## Si–O bond cleavage in Si(OH)3-OSiH3 (a cluster model of SiO2) by H2PO4⁻ in aqueous solution, 3 additional explicit H₂O, etchant at 1 mol L⁻¹, associative reaction path
ωB97M-V/C-PCM//B3LYP-D4 results
remark: this method missed its lab check; the change with temperature is unreliable
lg(k/s⁻¹) per bond from Eyring theory at 80 °C and c(etchant) = 1 mol/L: 2.8
lg(k/s⁻¹) per bond from Eyring theory at 160 °C and c(etchant) = 1 mol/L: 2.6

## aqueous cleavage of the In-O bond of In(OH)2(H2O)-OSn(OH)3 (a cluster model of an oxide of In, Ga, Zn or Sn, such as IGZO or ITO) by HF, explicit solvation by 3 further H2O, 1 mol dm⁻³ etchant, mechanism in which the metal first coordinates the new ligand
LC-ωPBE-D3(BJ)/SMD//B3LYP-D4 results
remark: this method missed its lab check; the change with temperature is unreliable; the metal has fewer neighbors than in many solids, so may react far more easily than its film; the metal may hold too few waters; ωB97M-V's barriers on metals are below measured ones; forms with a further bridge, which can be much lower, were left out
lg(k/s⁻¹) per bond from Eyring theory at 80 °C and c(etchant) = 1 mol/L: 5.2

## aqueous oxidation of the Si-H bond of Si(OSiH3)(SiH3)(OH)-H (a cluster model of silicon with oxygen) by peracetic acid, microsolvated by 3 additional H2O, c(etchant) = 1 mol/L, oxidation in multiple steps
PBE0-D3(BJ)/SMD//B3LYP-D4 results
remark: this method missed its lab check; the change with temperature is unreliable
lg(k/s⁻¹) per bond from Eyring theory at 80 °C and c(etchant) = 1 mol/L: -0.7

## hydrolytic cleavage of the Si-Si bond of SiH2(OH)-SiH2F in liquid water (cluster model for Si), 3 additional explicit water molecules, pure water, associative mechanism
DLPNO-CCSD(T)/CBS//B3LYP-D4 plus ωB97M-V/SMD solvation results
remark: this method missed its lab check; the change with temperature is unreliable
per-bond log10 TST rate (rate in s⁻¹) in water alone at T = 80 °C: -5.9
per-bond log10 TST rate (rate in s⁻¹) in water alone at T = 160 °C: -4.1

## scission of the B–O bond in the borosilicate glass model cluster B(OH)F-OSi(OH)3 by aqueous HF2⁻, 3 additional explicit H₂O, etchant at 1 mol L⁻¹, associative reaction path
PBE0-D3(BJ)/SMD//B3LYP-D4 results
remark: this method missed its lab check; the change with temperature is unreliable
lg(k/s⁻¹) per bond from Eyring theory at 80 °C and c(etchant) = 1 mol/L: 4.1

## rupture of the Si–N linkage upon H2F3⁻ attack on Si(NHSiH3)2F–NHSiH3 (a molecular model of silicon nitride) in aqueous media, 3 additional explicit H₂O, etchant at 1 mol L⁻¹, associative reaction path
ωB97M-V/C-PCM//B3LYP-D4 results
remark: this method missed its lab check; the change with temperature is unreliable; ωB97M-V's Si-N barriers are far below those from measured etch rates
lg(k/s⁻¹) per bond from Eyring theory at 80 °C and c(etchant) = 1 mol/L: 3.0

## the aqueous cleavage of the Si-Si bond of Si(AsH2)(SiH3)(OH)-SiH3 (a cluster model of silicon with arsenic) by HF, 3 further explicit waters, etchant at 1 mol/L, associative path
PBE0-D3(BJ)/SMD//B3LYP-D4 results
remark: this method missed its lab check; the change with temperature is unreliable
lg(k/s⁻¹) per bond from Eyring theory at 80 °C and c(etchant) = 1 mol/L: -3.1

## hydrolysis of Al(OH)2(H2O)–OAl(OH)2(H2O) (a cluster mimicking Al2O3) at the Al–O bond promoted by NH3(aq), 3 additional explicit water molecules, 1 M etchant, hydrolysis
ωB97M-V/C-PCM//B3LYP-D4 results
remark: this method missed its lab check; the change with temperature is unreliable; the metal has fewer neighbors than in many solids, so may react far more easily than its film; the metal may hold too few waters; ωB97M-V's barriers on metals are below measured ones; forms with a further bridge, which can be much lower, were left out
lg(k/s⁻¹) per bond from Eyring theory at 80 °C and c(etchant) = 1 mol/L: 7.6

## Si–Cl bond cleavage in SiH3-Cl by OH⁻ in aqueous solution, 3 additional explicit water molecules, 1 M etchant, direct pathway without adduct formation
PBE0-D3(BJ)/SMD//B3LYP-D4 results
remark: this method missed its lab check; the change with temperature is unreliable; rough, as its top isn't a saddle
lg(k/s⁻¹) per bond from Eyring theory at 80 °C and c(etchant) = 1 mol/L: 6.9

## the aqueous cleavage of the Si-C bond of Si(OSiH3)(OH)2-CH3 (a cluster model of a low-k organosilicate) by HF, 3 further explicit waters, etchant at 1 mol/L, associative path
DLPNO-CCSD(T)/CBS//B3LYP-D4 plus ωB97M-V/SMD solvation results
remark: this method missed its lab check; the change with temperature is unreliable
lg(k/s⁻¹) per bond from Eyring theory at 80 °C and c(etchant) = 1 mol/L: -14.2

## Si–N bond cleavage by HF together with H3O⁺ in the silicon nitride cluster model SiF3-N(SiH3)2 in aqueous solution, microsolvated by 3 additional H2O, c(preassociated etchant) = 1 mol/L, associative path
DLPNO-CCSD(T)/CBS//B3LYP-D4 plus ωB97M-V/SMD solvation results
remark: this method missed its lab check; the change with temperature is unreliable; ωB97M-V's Si-N barriers are far below those from measured etch rates
common logarithm of the transition-state theory (TST) rate per bond per second with 1 molar pre-associated etchant at 80 °C: 3.3

## cleavage of the Si–O bond in Si(CH3)2(OH)-OSi(OH)3, a molecular model of low-k organosilicate glass, by the HF2⁻ ion in water, 3 additional explicit water molecules, 1 M etchant, direct pathway without adduct formation
LC-ωPBE-D3(BJ)/SMD//B3LYP-D4 results
remark: this method missed its lab check; the change with temperature is unreliable; a lower path may exist
lg(k/s⁻¹) per bond from Eyring theory at 80 °C and c(etchant) = 1 mol/L: -1.7

## Si–O bond cleavage in Si(OH)2F-OSi(OH)3 (a cluster model of SiO2) by NH2O⁻ in aqueous solution, 3 additional explicit H₂O, etchant at 1 mol L⁻¹, associative reaction path
r2SCAN-D4/SMD//B3LYP-D4 results
remark: this method missed its lab check; the change with temperature is unreliable
lg(k/s⁻¹) per bond from Eyring theory at 80 °C and c(etchant) = 1 mol/L: 3.4

## the aqueous cleavage of the Ge-N bond of Ge(OH)3-NHGe(OH)3 (a cluster model of the oxidised surface of a nitride of Ge) by HCl, 3 further explicit waters, etchant at 1 mol/L, its parts already together, associative path
ωB97M-V/C-PCM//B3LYP-D4 results
remark: this method missed its lab check; the change with temperature is unreliable
common logarithm of the transition-state theory (TST) rate per bond per second with 1 molar pre-associated etchant at 80 °C: 8.9

## acidic Si–O hydrolysis (cluster: SiF3-OSiH3, model for: SiO2, etchant: aq. H3O⁺), 3 additional explicit H₂O, etchant at 1 mol L⁻¹, associative reaction path
PBE0-D3(BJ)/SMD//B3LYP-D4 results
remark: this method missed its lab check; the change with temperature is unreliable; probably too high, as the hydronium must stay beside the bond
lg(k/s⁻¹) per bond from Eyring theory at 80 °C and c(etchant) = 1 mol/L: 1.5
lg(k/s⁻¹) per bond from Eyring theory at 160 °C and c(etchant) = 1 mol/L: 1.6

## Si(NH2)F2-N(SiH3)2 + H2O reaction in aqueous solution (Si–N cleavage, silicon nitride cluster model), 3 additional explicit water molecules, pure water, associative mechanism
LC-ωPBE-D3(BJ)/SMD//B3LYP-D4 results
remark: this method missed its lab check; the change with temperature is unreliable; probably overstates the barrier, as another protonated group would leave first; ωB97M-V's Si-N barriers are far below those from measured etch rates
per-bond log10 TST rate (rate in s⁻¹) in water alone at T = 80 °C: 5.7
per-bond log10 TST rate (rate in s⁻¹) in water alone at T = 160 °C: 6.0